{"formula": "C10H8N2S", "sg": "P-1, triclinic", "case": "at 1.5 gigapascals", "xc": "HSE06+D3(BJ)", "remark": "without LO-TO splitting", "maximum zone-center phonon frequency (no LO-TO splitting) [cm^-1]": 3265}
{"formula": "V2NiAl2B2", "sg": "Cmmm", "xc": "SevenNet-l3i5 (machine-learned potential)", "remark": "without LO-TO splitting", "maximum zone-center phonon frequency (no LO-TO splitting) [cm^-1]": 848}
{"formula": "C18H10Cl2O2S2", "sg": "P-1, triclinic", "xc": "r2SCAN+D3(BJ)", "remark": "without LO-TO splitting", "maximum zone-center phonon frequency (no LO-TO splitting) [cm^-1]": 3213}
{"formula": "C2 Ga1 Se1 Ti4", "sg": "P-6m2, hexagonal", "xc": "DFT-PBEsol", "remark": "without LO-TO splitting", "maximum zone-center phonon frequency (no LO-TO splitting) [cm^-1]": 635}
{"formula": "Co3 Ni1 Pd2", "sg": "Imma, orthorhombic", "xc": "EAM (force field)", "remark": "doubtful: it relaxed to a cell whose proportions differ from the given one's by over 8%; without LO-TO splitting", "maximum zone-center phonon frequency (no LO-TO splitting) [cm^-1]": 273}
{"formula": "Pb4 S1 Se2 Te1", "sg": "P2/m, monoclinic", "xc": "PET-OMAD-S (machine-learned potential)", "remark": "without LO-TO splitting", "maximum zone-center phonon frequency (no LO-TO splitting) [cm^-1]": 155}
{"formula": "Cu1 F4 Pb1", "sg": "C2/m, monoclinic", "xc": "DFT-PBEsol", "remark": "without LO-TO splitting", "maximum zone-center phonon frequency (no LO-TO splitting) [cm^-1]": 465}
{"formula": "Al5 Nb1 Pt2", "sg": "I4/mmm, tetragonal", "xc": "DFT-PBEsol", "remark": "without LO-TO splitting", "maximum zone-center phonon frequency (no LO-TO splitting) [cm^-1]": 350}
{"formula": "C2 Co1 Ir1 Ni4 Zn2", "sg": "I4/mmm, tetragonal", "xc": "DFT-PBEsol", "remark": "without LO-TO splitting", "maximum zone-center phonon frequency (no LO-TO splitting) [cm^-1]": 874}
{"formula": "Al1 Pb1 Zn1 Zr1", "sg": "Pmmm, orthorhombic", "xc": "PET-OMat-S (machine-learned potential)", "remark": "without LO-TO splitting", "maximum zone-center phonon frequency (no LO-TO splitting) [cm^-1]": 259}
{"formula": "Ni3 Sr2", "sg": "P-3m1, trigonal", "xc": "DFT (r2SCAN)", "remark": "without LO-TO splitting", "maximum zone-center phonon frequency (no LO-TO splitting) [cm^-1]": 262}
{"formula": "Pb3MgO", "sg": "Pm-3m", "xc": "MACE-MPA-0 (machine-learned potential)", "remark": "without LO-TO splitting", "maximum zone-center phonon frequency (no LO-TO splitting) [cm^-1]": 71}
{"formula": "C18H8B2N4O4", "sg": "P-1, triclinic", "xc": "r2SCAN+D3(BJ)", "remark": "without LO-TO splitting", "maximum zone-center phonon frequency (no LO-TO splitting) [cm^-1]": 3234}
{"formula": "Li1 Se2 Ta1", "sg": "P63/mmc, hexagonal", "case": "in the unit cell of LiTaS2", "xc": "DFT-PBEsol", "remark": "without LO-TO splitting", "maximum zone-center phonon frequency (no LO-TO splitting) [cm^-1]": 504}
{"formula": "MgSnH6", "sg": "R-3", "xc": "DFT-PBEsol", "remark": "without LO-TO splitting", "maximum zone-center phonon frequency (no LO-TO splitting) [cm^-1]": 1714}
{"formula": "Re2 V1", "sg": "Fd-3m, cubic", "xc": "MACE-MPA-0 (machine-learned potential)", "remark": "without LO-TO splitting", "maximum zone-center phonon frequency (no LO-TO splitting) [cm^-1]": 277}